DFT results

| Compound | Space group | System | Theory | Result |
|---|---|---|---|---|
| monoclinic Cs2Os2OF10 | P2/c | - | r2SCAN | largest spin moment within a sphere 1.18 μB; best other order less best altermagnet -0.2 meV per magnetic atom |
| monoclinic Ag2Ir3O8 | C2/m | - | r2SCAN | bulk over shear modulus 3.39; longitudinal sound speed 3.62 km/s; transverse sound speed 1.66 km/s; mean sound speed 1.88 km/s; Debye temperature 237 K; minimum lattice thermal conductivity 0.70 W/(m K) |
| hexagonal Sc3PdCu2In3 | P-62m | - | r2SCAN | absorption of a small sphere in water (400 to 700 nm) 17 μm²/μm³; absorption of a small sphere in water (700 to 1350 nm) 5.1 μm²/μm³ |
| LaNi4Sn12 | Im-3 | 119Sn Mössbauer spectrum | r2SCAN | isomer shift against CaSnO3 or SnO2 (Sn) 2.21 mm/s; quadrupole splitting (Sn) -1.24 mm/s; field gradient Vzz (Sn) 13.3 ×10²¹ V/m²; field gradient's asymmetry (Sn) 0.90 |
| monoclinic LaAuBi | C2/m | - | r2SCAN+rVV10 | states at Fermi level with spin-orbit coupling 0.36 per eV per atom |
| LaY3Se4 | P63/mmc | - | r2SCAN+rVV10 | unscreened plasma energy of free electrons 3.53 eV; least unscreened plasma energy over polarisations 3.07 eV; lowest plasmon 2.54 eV; width of clear window above plasmon 0.00 eV; plasmonic quality −ε1/ε2 at 633 nm 1.7; sunlight absorbed by an opaque piece 37 % |
| orthorhombic manganese tetrafluoride | Pnma | - | HSE06 | theoretical band gap 3.53 eV |
| C20H18O2 | P-1 | - | r2SCAN+rVV10 | electron density of states mass 15 m_e; effective density of conduction states at 300 K 1.5e+21 per cm³; distance to the next conduction band 0.08 eV; hole mass 9.6 m_e; hole density of states mass 9.1 m_e; effective density of valence states at 300 K 6.9e+20 per cm³ |